formula  symmetry  method  remark  result
orthorhombic AgBaGdTe3  No. 63  PBE  -  largest atomic moment 6.90 μB; magnetisation 0.00 T; lead of parallel spins over the best other order -4 meV per magnetic atom
triclinic CdCrFe2O6  No. 1  r2SCAN+U  -  largest atomic moment 3.90 μB; magnetisation 0.22 T; lead of parallel spins over the best other order -142 meV per magnetic atom
Th2IrN2  I4/mmm  r2SCAN  -  largest atomic moment 0.94 μB; magnetisation 0.12 T; size of the spin polarisation at Fermi level 98 %; lead of parallel spins over the best other order 18 meV per magnetic atom
trigonal EuLi4O4Yb  No. 164  r2SCAN  -  largest atomic moment 6.69 μB; magnetisation 0.77 T; size of the spin polarisation at Fermi level 76 %; lead of parallel spins over the best other order 9 meV per magnetic atom
Mn2GeO4  Fd-3m  PBE  -  largest atomic moment 4.02 μB; magnetisation 0.00 T; lead of parallel spins over the best other order -124.7 meV per magnetic atom
hexagonal PaSb5U3  No. 193  r2SCAN+rVV10  the magnetic order is undecided  largest atomic moment 2.60 μB; magnetisation 0.16 T; size of the spin polarisation at Fermi level 46 %; lead of parallel spins over the best other order 0.0 meV per magnetic atom
trigonal BaFeNO  No. 144  r2SCAN+rVV10  -  largest atomic moment 3.12 μB; magnetisation 0.00 T; lead of parallel spins over the best other order -732 meV per magnetic atom
monoclinic Fe3MoO8Zn2  No. 8  HSE06  -  largest atomic moment 4.01 μB; magnetisation 0.00 T
cubic BFePd3  No. 221  r2SCAN  -  largest atomic moment 3.49 μB; magnetisation 0.00 T; size of the spin polarisation at Fermi level 0.0 %; lead of parallel spins over the best other order -170 meV per magnetic atom
hexagonal Co5Pt  No. 189  r2SCAN  -  largest atomic moment 1.99 μB; magnetisation 1.60 T; size of the spin polarisation at Fermi level 68 %; lead of parallel spins over the best other order 165 meV per magnetic atom
La5CoSi2  Fmmm  r2SCAN  -  largest atomic moment 1.60 μB; magnetisation 0.00 T; size of the spin polarisation at Fermi level 0.0 %; lead of parallel spins over the best other order -38 meV per magnetic atom
Ca2Fe2RuO8  C2  r2SCAN  the magnetic order is undecided  largest atomic moment 3.84 μB; magnetisation 0.00 T; lead of parallel spins over the best other order -55 meV per magnetic atom